Simulation summary

Within HSE06, P42/nmc-phase ZrO2 whose cation sites are 6.25% Ni and whose O sites are 3.12% vacant, the vacancies compensating the dopant (stress-free, Zr30Ni2O62 SQS supercell, one configuration) (remark: the same calculation in r2SCAN+rVV10 missed its lab check; the tetragonal cell is distorted, and is tetragonal only on average) is found to have a mean static dielectric constant at fixed strain of 33.4, a lowest principal static dielectric constant at constant strain of 20.1, a median principal value of the static relative permittivity tensor, constant strain of 34.9 and a largest principal low-frequency dielectric constant, clamped (fixed strain) of 45.1.
the aqueous cleavage of the Si-N bond of Si(OH)3-N(SiH3)2 (a cluster model of silicon nitride) by HCl (3 further explicit waters, etchant at 1 mol/L, its parts already together, direct path with no adduct) was studied in ωB97M-V/SMD//B3LYP-D4 (remark: this method missed its lab check), where its Gibbs free energy of the reactant complex relative to the separated reactants at 25 °C equals 15.0 kJ mol⁻¹, its Gibbs energy at 25 °C of the activated complex (forming Si···Cl, breaking Si···N) minus that of the isolated reactants equals 55.0 kJ mol⁻¹ and its ΔGPC relative to isolated reactants (T = 25 °C) equals 21.4 kJ mol⁻¹.
A neutral Te atom on P's site in H-covered, 2×2-reconstructed InP(001) surface (one H adsorbed on each dimer, 1.39 nm² slab cell) was studied in RPBE//r2SCAN+rVV10 (remark: r2SCAN+rVV10 missed its lab check; the dopant has lost some of that site's bonds), where its segregation energy from the ninth atomic layer to the top atomic layer (a threefold site next to one anion) (negative if favourable) equals -0.70 eV.
SiH3 adsorbed on Si-terminated NiSi2(111) precovered with 3.3 (EtCp) per nm² (1.54 nm² surface supercell) was studied in r2SCAN+rVV10//rev-vdW-DF2 (remark: the same calculation in rev-vdW-DF2 missed its lab check on clean surfaces; the layer has a lower arrangement that the search missed; the search may have missed a lower arrangement of the layer), where its formation energy referenced to gas-phase SiH4 and H2 equals -0.31 eV.
Within r²SCAN, a free-standing (100) slab, 1.15 nm thick, of zirconium(III) nitride (ZrN) (space group Fm-3m, No. 225) (5-layer slab at 300 K, current in the [011] direction, from site projections within atomic spheres) is found to have a G_layer/G_total (ballistic, layer 1 from the top, Zr/N) of 19.4 %, a G_layer/G_total (ballistic, layer 2 from the top, Zr/N) of 21.5 % and a G_layer/G_total (ballistic, layer 3 from the top, Zr/N) of 18.2 %.
tungsten on the gallium site with added hydrogen near the interface of a-SiO2 on a-InGaZnO4 (in the amorphous InGaZnO4, 2.7 Å away from interface 1) was studied in HSE06 (remark: one site in one model; includes a wider rearrangement of the stack; an unsure charge correction; the passivant doesn't stay bonded at the defect; its depth differs with its charge; not checked against measurements), where its detachment energy of hydrogen as a free atom when the Fermi level lies at the valence band edge of amorphous InGaZnO4 equals 5.39 eV, its hydrogen binding energy (positive when bound, relative to the free atom) for a midgap Fermi level in amorphous InGaZnO4 equals 4.08 eV and its E_bind of H (isolated-atom reference, positive = stable against loss of the atom), EF at the amorphous InGaZnO4 CBM equals 2.77 eV.
Within ωB97M-V//ωB97X-D3(BJ), gaseous SnF3Br (name: bromotrifluorotin) is found to have a contribution of bromine 4p atomic orbitals to the molecular orbital that loses an electron on vertical ionization of 95 % and an rms radius of the hole orbital for vertical ionization of 1.3 Å.
A C atom (in C2H5O; bonded to 3 H and C) of reacted Si(OEt)4 (split into C6H15O3Si (on O) and C2H5O (on Si)) on dried amorphous SiO2, with strained, exposed Si and 1.4 free OH per nm² (coverage 0.69 per nm²) was studied in HSE06 ΔSCF on r2SCAN+rVV10 geometries (remark: its lab check passed, but had no case like this; one small patch, and a learned potential made the glass; the surface is metastable, as it has a lower form; other products may be lower), where its C 1s XPS peak position on a binding-energy scale zeroed at the adsorbate-free surface's vacuum level and calibrated with one measured line equals 290.64 eV.
Within PBEsol, Ca-V co-doped wurtzite AlN with 4.17% Ca and 2.08% V on the cation sites (zero pressure, one Al45Ca2VN48 SQS, single-domain state) (remark: the same calculation in r2SCAN+rVV10 missed its lab check) is found to have a 33 component of the piezoelectric strain tensor d of 7.2 pm/V, a 31 component of the piezoelectric strain tensor d of -2.9 pm/V, a 15 component of the piezoelectric strain tensor d of -3.3 pm/V and a d33,f of a substrate-clamped film along the c axis of 5.15 pm/V.
Within PBE0-D3(BJ), the gas-phase reaction SnH3(NHtBu) → SnH3(NH2) + Me2C=CH2 (remark: not checked against measurements) is found to have a one-step activation enthalpy at 298 K of 258.9 kJ mol⁻¹ and an entropy change from reactants to transition state at 298 K and 1 bar, one step of 2 J/(mol K).
Al(CH3)Cl* dissociation to Al(CH3)* + Cl* on the Al3Sc(111) surface exposing both Al and Sc was studied in RPBE//rev-vdW-DF2 (remark: this method puts whole depositions too far uphill), where its ΔEr (each adsorbed species calculated separately) equals 0.07 eV.
GaN (P63mc) with Mg on 2.78% of the Ga sites (1.2×10²¹ cm⁻³) (periodic array of neutral dopants, at the undoped r2SCAN lattice, no spin-orbit coupling) was studied in LAK on r2SCAN geometries (remark: not checked against measurements), where its hole–dopant coupling strength (RMS matrix element × cell volume, Δk = 0.61 Å⁻¹, 0.17 eV from the VBM) equals 27 eV Å³.
Within r²SCAN, layered hexagonal (held flat) AlN with Mg on 25% of the cation sites and Ta on 12.5% of the cation sites (clamped to the wurtzite phase's (0001) plane at -2% biaxial strain, one quasi-random Al30Mg12Ta6N48 cell) (remark: not checked against measurements) is found to have an a lattice parameter of 3.157 Å and a c-axis lattice parameter of 4.604 Å.
the gas-phase reaction CoI2 + SiH4 → CoHI + SiH3I was studied in ωB97M(2)//PBE0-D3(BJ) (remark: not checked against measurements; the saddle lies below the separated products; spin-orbit coupling is treated only roughly; oxidative addition wasn't searched), where its one-step barrier height in enthalpy at 298 K with respect to the free reactants equals 85.5 kJ mol⁻¹.
polar orthorhombic (Pca21) ZrO2 with Al on 3.12% of the cation sites, Y on 3.12% of the cation sites and compensating vacancies on 1.56% of the O sites (stress-free, one quasi-random Zr30AlYO63 cell, single domain, axis 1 the long one and 3 along the polarization as counted from fluorite) was studied in PBEsol (remark: not checked against measurements), where its stiffness matrix element C44 equals 73 GPa, its stiffness matrix element C55 equals 69 GPa and its stiffness matrix element C66 equals 104 GPa.
Within rev-vdW-DF2, the reaction MoO2Cl2* → MoO2Cl* + Cl* on Mo(110) precovered with 7.1 NH per nm² (1.12 nm² cell) (remark: this method missed its lab check on clean surfaces' barriers; the layer rearranges into a higher form than its reference, and a lower one may exist; an adsorbed state may be short-lived; it may split as it lands; the layer has a lower arrangement that the search missed; the search may have missed a lower arrangement of the layer) is found to have an intrinsic activation energy of the surface step, from the adsorbed reactant of 0.28 eV.